{"formula": "K3RbBr4", "sg": "Cmmm", "xc": "PBEsol", "m_e* [m₀]": 0.37}
{"formula": "strontium gallate", "sg": "Pnma", "xc": "r2SCAN", "m_e* [m₀]": 0.30}
{"formula": "KNaLi2Se2", "sg": "P4mm", "xc": "TASK", "m_e* [m₀]": 0.37}
{"formula": "CdZn4SSe4", "sg": "R3m", "xc": "PBEsol", "m_e* [m₀]": 0.09}
{"formula": "lanthanum lutetium oxide", "sg": "P-6m2", "xc": "TASK", "m_e* [m₀]": 0.54}
{"formula": "Cs3RbS2", "sg": "P-4m2", "xc": "PBEsol+D3(BJ)", "m_e* [m₀]": 0.34}
{"formula": "half-Heusler TaIrGe", "xc": "mTASK", "m_e* [m₀]": 0.28}
{"formula": "LiScPb2O6", "sg": "R3", "xc": "PBEsol", "m_e* [m₀]": 0.41}
{"formula": "CdSiTeO6", "sg": "P312", "xc": "r2SCAN", "m_e* [m₀]": 0.33}
{"formula": "Cd2MgS2Te", "sg": "I-4m2", "xc": "PBEsol", "m_e* [m₀]": 0.13}
{"formula": "BaMgPtO3", "sg": "C2/m", "xc": "r2SCAN", "remark": "doubtful", "m_e* [m₀]": 0.47}
{"formula": "CsRb3Au2HCl", "sg": "Pm", "xc": "LMBJ", "m_e* [m₀]": 0.74}
{"formula": "Sr4PbTe5", "sg": "I4/m", "xc": "PBEsol", "m_e* [m₀]": 0.20}
{"formula": "CaAgSeI", "sg": "R-3m", "xc": "vdW-DF3-opt1", "m_e* [m₀]": 0.28}
{"formula": "Mg2PbGePAs3", "sg": "P1", "xc": "HISS", "m_e* [m₀]": 0.12}
{"formula": "SnInBiSe", "sg": "P3m1", "xc": "r2SCAN+D3(BJ)", "remark": "doubtful: the gap is so narrow that the bands may be inverted", "m_e* [m₀]": 0.37}
{"formula": "KRb2Cu3AsP", "sg": "R3m", "xc": "PBEsol", "m_e* [m₀]": 0.44}
{"formula": "SrZn2P2", "sg": "P-3m1", "case": "at 12 GPa", "xc": "PBEsol+D3(BJ)", "remark": "doubtful", "m_e* [m₀]": 0.33}
{"formula": "GaAlB2N4", "sg": "Amm2", "xc": "HSE06", "m_e* [m₀]": 0.47}
{"formula": "InAl5As4Sb2", "sg": "P3m1", "xc": "mTASK", "remark": "doubtful", "m_e* [m₀]": 0.23}
{"formula": "K2SnSeTe", "sg": "P2_1/m", "xc": "r2SCAN", "m_e* [m₀]": 0.36}
{"formula": "LaFBrI", "sg": "R3m", "xc": "r2SCAN+D3(BJ)", "remark": "doubtful", "m_e* [m₀]": 3.36}
{"formula": "Sr2InO3Cl", "sg": "P4/nmm", "xc": "r2SCAN+D3(BJ)", "m_e* [m₀]": 0.37}
{"formula": "Ga2Al2P3Sb", "sg": "R3m", "xc": "r2SCAN", "m_e* [m₀]": 0.19}